crystal  symmetry  functional  E_f [eV atom⁻¹]  experiment
LiMoS2  P-1  r²SCAN+rVV10  -1.2  -
CsZnSb  P63/mmc  r²SCAN+rVV10  -0.5  -
LiIrSb  P4/nmm  r2SCAN  -0.5  -
Y6Se5  C2/m  PBEsol  -1.7  -
Zr9Pt11  I4/m  r2SCAN  -1.1  -
Sc2TcRu3  P63/mmc  r2SCAN  -0.4  -
BaPb2P2  R-3m  r2SCAN  -0.5  -
ScAuGe  P63mc  PBEsol  -0.8  -
GaBr2O4(ClO2)  P21  r2SCAN  -0.2  -
AgAlS2  P-4m2  r2SCAN  -0.9  -
Zn2SiS4  I-4  HSE06  -0.8  -
InAlI4  I41/a  r²SCAN+rVV10  -0.7  -
tetragonal Tl2Ba2CuO6  -  PBEsol  -1.5  -
NaSr4  P63/mmc  r2SCAN  0.0  -
Zr3Fe8Si  R-3m  r2SCAN  -0.2  -
PtOsO4  Cmmm  r2SCAN  -0.8  -
ZnSiP2  Pna21  r2SCAN  -0.4  ZnSiP2 (I-42d): formation enthalpy -123.9 kJ/mol
CeZr2O6  Pca21  r2SCAN  -3.7  -
RaBaPb2  Amm2  r2SCAN  -0.7  -
Bi2GeI2  R-3m  r²SCAN+rVV10  -0.1  -
Ta3C2  R-3m  r2SCAN  -0.7  -
SrGaCl3  R3c  r²SCAN+rVV10  -2.0  -
Sb(OH)F2  Cc  r2SCAN  -1.8  -
LuRu3Si2  P6/mmm  r2SCAN  -0.7  -